At the PET-MAD-S 1.6 (machine-learned potential) level, Cu₂InGaO₄ (P-6m2, No. 187) shows a lowest optical phonon at the zone centre (negative if imaginary) of 28.09 cm⁻¹, a mean lattice thermal conductivity at 300 K of 7.614 W/(m K), a lattice thermal conductivity across the c axis at 300 K of 6.285 W/(m K), a lattice thermal conductivity along the c axis at 300 K of 10.27 W/(m K) and a mean lattice thermal conductivity at 300 K with a single isotope of each element of 7.659 W/(m K).

According to DFT (r2SCAN), Li₂CaI₄ (C2/m, No. 12) has a lowest optical phonon at the zone centre (negative if imaginary) of 33.27 cm⁻¹, a mean electronic relative permittivity of 3.248 and a long-wavelength refractive index (mean over directions) of 1.802.